First-principles data

r2SCAN+rVV10 run on bilayer with WTe2 on top of PbI2 finished: interface dipole = 0.019 eV
r2SCAN+U run on MnPdF6 (R-3) finished: distance to the next valence band of its spin = 0.02 eV
DFT-r2SCAN run on Sr2MgIr3Sn4 (P-4m2) finished: universal anisotropy index = 0.17
HSE06+SOC run on Ba3SrBi2O9 (P-3m1) finished: undoped conductivity over relaxation time (a, 900 K) = 0.0020 ×10¹⁸ per Ω m s, undoped conductivity over relaxation time (c, 900 K) = 0.0012 ×10¹⁸ per Ω m s
DFT-r2SCAN run on Sc5Pt2Au (Pbam), recoil-free γ-ray resonance absorption by gold-197 finished: quadrupole splitting (Au) = -2.25 mm/s, field gradient Vzz (Au) = -20.5 ×10²¹ V/m², field gradient's asymmetry (Au) = 0.43
DFT-HSE06 run on K3TbBi2Te6 (C2/m) (remark: 4f levels left out) finished: theoretical band gap with spin-orbit coupling = 1.53 eV, theoretical least direct gap with spin-orbit coupling = 1.71 eV
r2SCAN+rVV10 run on 3R-NbS2 (R3m) finished: rms displacement along one axis at 0 K (Nb) = 0.035 Å, rms displacement along one axis at 0 K (S) = 0.047 Å
DFT-r2SCAN run on Ca5(PO4)3F (P63/m), at 300 K finished: frequency below which heat is carried (90%) = 225 cm-1
r2SCAN+rVV10 run on Ba2Ag3AuBi4 (P-4m2) finished: quadrupole coupling size (Au) = 31.3 MHz, highest NQR line (Au) = 15.7 MHz
r2SCAN+SOC run on TaNbMoFe (F-43m) finished: magnetic anisotropy constant = 0.0027 MJ/m³, magnetic anisotropy energy = 0.0010 meV per magnetic atom
r2SCAN+rVV10 with HSE06 band edges run on LaGa2(10-12) contact to SiC(100) [F-43m] (remark: this method failed a lab check: a barrier's change between two metals on one substrate) finished: electron barrier = 1.26 eV, hole barrier = 0.97 eV
DFT-r2SCAN run on InAl7N8 (Cm) (remark: signs depend on the cell's orientation) finished: second-harmonic coefficient (d11) = -2.18 pm/V, second-harmonic coefficient (d33) = 0.33 pm/V, second-harmonic coefficient (d13) = -0.14 pm/V, second-harmonic coefficient (d32) = -0.09 pm/V, second-harmonic coefficient (d12) = -0.07 pm/V, second-harmonic coefficient (d31) = 0.02 pm/V
r2SCAN+rVV10 with HSE06 band edges run on chalcopyrite CdSnP2 (I-42d), Sn self-interstitial (Sn(i)) (remark: further charges may be stable) finished: unpaired electrons (charge +4) = 0.00
DFT-r2SCAN run on SrCu3Sn4O12 (Im-3), at 600 K finished: frequency below which heat is carried (50%) = 69 cm-1
r2SCAN+SOC run on CrRh6Ga (P4/mmm) finished: magnetic anisotropy constant = 0.45 MJ/m³, magnetic anisotropy energy = 0.31 meV per magnetic atom
DFT-r2SCAN run on Fr2RbZnF6 (Fm-3m) finished: Curie temperature = 55 K, mean field temperature = 73 K, Curie Weiss temperature = 73 K, magnon bandwidth = 77 meV, spin wave stiffness = 516 meV Å², exchange stiffness = 1.0 pJ/m
DFT-r2SCAN run on Sr2Au2In (C2/c) finished: quadrupole coupling size (Au) = 396 MHz, highest NQR line (Au) = 200 MHz
DD-RSH-CAM run on Cd2Sn2SbP3 (C2), Cd vacancy (VCd) (remark: further charges may be stable) finished: transition level above valence band (0/-2) = 0.62 eV, transition level below conduction band (0/-2) = 0.17 eV
DFT-r2SCAN run on Sr2HoNbO6 (P21/c) finished: electron polaron mass = 1.9 m_e
r2SCAN+rVV10 run on C18H18AuN6NaO2S6 (P-1), recoil-free γ-ray resonance absorption by gold-197 finished: quadrupole splitting (Au) = 2.25 mm/s, field gradient Vzz (Au) = 19.9 ×10²¹ V/m², field gradient's asymmetry (Au) = 0.65
r2SCAN with HSE06 band edges run on Ta3N5 (Cmcm), Nb on Ta's site, site 8f at 0 0.13 0.56, in equilibrium with the phases into which the crystal would decompose finished: formation energy with Fermi level at valence band top (charge +2) = 0.99 eV, formation energy with Fermi level at valence band top (charge 0) = 0.53 eV, formation energy with Fermi level at valence band top (charge -1) = 3.17 eV, formation energy with Fermi level at valence band top (charge -2) = 5.89 eV
r2SCAN with HSE06 band edges run on Ba3Ti2O7 (Fmm2), La on Ba's site, site 4a at 0 0 0, in the growth that favours it most (remark: further charges may be stable) finished: formation energy with Fermi level in mid gap = -1.46 eV
r2SCAN with HSE06 band edges run on Li8TaNb7O24 (R3), O vacancy (VO), site 9b at 0.02 0.67 0.22 (remark: further charges may be stable) finished: transition level below conduction band (+2/+1) = 0.88 eV
r2SCAN with HSE06 band edges run on BaHf2O5 (C2/m), K on the Ba site (KBa), site 2a at 0 0 0, in the growth that favours it most (remark: further charges may be stable) finished: formation energy with Fermi level in mid gap = -0.78 eV
r2SCAN+SOC run on BaSr2Bi2 (P-3m1) (remark: The undoped crystal's own electrons and holes change the coefficient by 10 μV/K or more up to 10¹⁸ per cm³ at 900 K, and the second set's often at heavier doping and lower temperature too. Those values hang on the gap, and on giving electrons and holes the same relaxation time. r2SCAN usually makes a gap too narrow. HSE06 gives these bands a gap of 1.01 eV) finished: undoped Seebeck coefficient with scattering by density of states (600 K) = -47 μV/K
r2SCAN+rVV10 run on Pd2Ge(10-10) deposited on RuSi(100) finished: shortest distance across = 2.37 Å, interface dipole = 0.18 eV
DFT-r2SCAN run on NiIr2 (Immm), recoil-free γ-ray resonance absorption by iridium-193 finished: quadrupole splitting (Ir) = -0.92 mm/s, field gradient Vzz (Ir) = -5.99 ×10²¹ V/m², field gradient's asymmetry (Ir) = 0.03
r2SCAN+rVV10 run on CaAgHgCl5 (C2/c) finished: field gradient Vzz (Hg) = -32.2 ×10²¹ V/m², field gradient's asymmetry (Hg) = 0.39, quadrupole coupling size (Hg) = 301 MHz, highest NQR line (Hg) = 154 MHz
r2SCAN with HSE06 band edges run on Cd3BeS4 (P-43m), Gd on the Cd site (GdCd), in the growth that favours it most finished: formation energy with Fermi level at valence band top (charge +1) = -0.74 eV, formation energy with Fermi level at valence band top (charge 0) = 1.98 eV
DFT-r2SCAN run on IrPt2 (I4/mmm), recoil-free γ-ray resonance absorption by iridium-193 finished: quadrupole splitting (Ir) = 0.06 mm/s, field gradient Vzz (Ir) = 0.41 ×10²¹ V/m², field gradient's asymmetry (Ir) = 0.00
DFT-r2SCAN run on MnCr2MoO8 (Cmmm) finished: Curie Weiss temperature = 155 K
DFT-r2SCAN run on Y2Ir2Ga (C2/c) finished: field gradient Vzz (Ir) = -32.8 ×10²¹ V/m², field gradient's asymmetry (Ir) = 0.85, quadrupole coupling size (Ir) = 648 MHz, highest NQR line (Ir) = 361 MHz